Computed values

Formula	System	Functional	Remark	Result
the reaction SiH2F2* → SiHF2* + H* on Mo(111)	-	r²SCAN+rVV10//rev-vdW-DF2	the same calculation in rev-vdW-DF2 missed its lab check; it probably has a faster way to split	ETS − EIS, with the adsorbed reactant as initial state 0.08 eV; ETS relative to the gas-phase reactant -1.65 eV
CHCHCHCHC* → CHCHCHC* + CH* on Al/Ni-terminated NiAl(110)	-	r²SCAN+rVV10//rev-vdW-DF2	the same calculation in rev-vdW-DF2 missed its lab check	ETS − EIS, with the adsorbed reactant as initial state 1.52 eV
*BHCl2 → *BHCl + *Cl over Rh(211)	-	optB88-vdW//rev-vdW-DF2	the same calculation in rev-vdW-DF2 missed its lab check	ETS − EIS, with the adsorbed reactant as initial state 0.17 eV; ETS relative to the gas-phase reactant -1.79 eV
MoO2Cl2(ads) → MoO2Cl(ads) + Cl(ads) on tetragonal MoSi2(112) (Si termination, Si precoverage 16.9 nm⁻²)	in-plane cell area 1.24 nm²	r²SCAN+rVV10//rev-vdW-DF2	the same calculation in rev-vdW-DF2 missed its lab check on clean surfaces' barriers; the surface itself rearranges; the layer rearranges into a lower form than its reference; the layer has a lower arrangement that the search missed; counts from the reactant's rearranged layer	ETS − EIS, with the adsorbed reactant as initial state 0.29 eV
the reaction Co(CO)3(NO)* → Co(CO)3* + NO* on Co/Si-terminated CoSi(100) precovered with 6.8 Cl per nm²	1.17 nm² cell	rev-vdW-DF2	this method missed its lab check on clean surfaces' barriers; the surface itself rearranges; a bond is so stretched that an adsorbate may be little more than its pieces; the layer rearranges into a higher form than its reference, and a lower one may exist	ETS − EIS, with the adsorbed reactant as initial state 1.30 eV
the reaction SiH2F2* → SiHF2* + H* on W(110)	-	RPBE//rev-vdW-DF2	it probably has a faster way to split	ETS − EIS, with the adsorbed reactant as initial state 0.14 eV; ETS relative to the gas-phase reactant -1.55 eV
the reaction CHCHC(C)O* → CCHC(C)O* + H* on Ru(10-15)	-	r²SCAN+rVV10//rev-vdW-DF2	the same calculation in rev-vdW-DF2 missed its lab check	ETS − EIS, with the adsorbed reactant as initial state 0.35 eV
surface reaction SiCl3CH3(ads) → SiCl2CH3(ads) + Cl(ads) on C49-TiSi2(021) with Si termination (lattice parameters a < c < b)	-	RPBE//rev-vdW-DF2	the reactant is unbound in this method, so this means little	ETS − EIS, with the adsorbed reactant as initial state 1.29 eV
Ti(NH2)I4(ads) → Ti(NH2)I3(ads) + I(ads) on TiN(100) with mixed N/Ti termination	-	r²SCAN+rVV10//rev-vdW-DF2	the same calculation in rev-vdW-DF2 missed its lab check	ETS − EIS, with the adsorbed reactant as initial state 0.29 eV
CH3N(CH2)CH2C(CH2)O* → CH2C(CH2)O* + CH3NCH2* on Cu(111)	-	rev-vdW-DF2	this method missed its lab check	ETS − EIS, with the adsorbed reactant as initial state 1.19 eV
the reaction cyclo[C(CH3)(SiCl2)CHCHCHCH]* → cyclo[C(CH3)(SiCl)CHCHCHCH]* + Cl* on Si-terminated PtSi(011) (axes b < a < c)	-	r²SCAN+rVV10//rev-vdW-DF2	the same calculation in rev-vdW-DF2 missed its lab check	ETS − EIS, with the adsorbed reactant as initial state 0.52 eV
dissociation step Mo(H2O)(NH)(ad) → Mo(NH)(ad) + H2O(ad) on β-Mo2N(001) with mixed Mo/N termination	-	rev-vdW-DF2	this method missed its lab check	ETS − EIS, with the adsorbed reactant as initial state 0.57 eV
reaction Al(CH3)(Cp)* → Al(Cp)* + CH3* on Al-terminated θ-CuAl2(001)	-	rev-vdW-DF2	this method missed its lab check; a bond is so stretched that an adsorbate may be little more than its pieces; the barrier may be far too high, as the path may not begin at the reactant's lowest pose; the path may not begin at the reactant's pose	ETS − EIS, with the adsorbed reactant as initial state 0.48 eV
CF3C(O)CCO* → CC(CF3)O* + CO* on Ir(211)	-	rev-vdW-DF2	this method missed its lab check	ETS − EIS, with the adsorbed reactant as initial state 0.70 eV
reaction Rh(Me-amd)(CO)* → Rh(CO)* + Me-amd* on Al/Rh-terminated RhAl(110)	Me-amd: N,N'-dimethylacetamidinate	r²SCAN+rVV10//rev-vdW-DF2	the same calculation in rev-vdW-DF2 missed its lab check; the top lies below the separated reactants or products	ETS − EIS, with the adsorbed reactant as initial state 0.30 eV
AlH3(ads) → AlH2(ads) + H(ads) on Al3Sc(111) with mixed Al/Sc termination	-	rev-vdW-DF2	this method missed its lab check	ETS − EIS, with the adsorbed reactant as initial state 0.00 eV; ETS relative to the gas-phase reactant -1.92 eV
dissociation of adsorbed CHNH2 into adsorbed CHNH and H on Ni/Si-terminated NiSi(010) (b < a < c setting)	-	rev-vdW-DF2	this method missed its lab check	ETS − EIS, with the adsorbed reactant as initial state 0.85 eV